r²SCAN predicts that a Si dangling bond (backed by three C) with N in place of the Si near the interface of SiO2 on the polar faces of 4H-SiC (model 2) (4H-SiC(0001) Si-face/SiO₂, interface no. 1, 0.8 Å on the semiconductor side) (remark: one site in one model; not checked against measurements) has a passivation reaction energy (negative if exothermic) exchanging atoms with N2 molecules and Si (Fermi level at mid-gap of 4H-SiC) of 2.82 eV.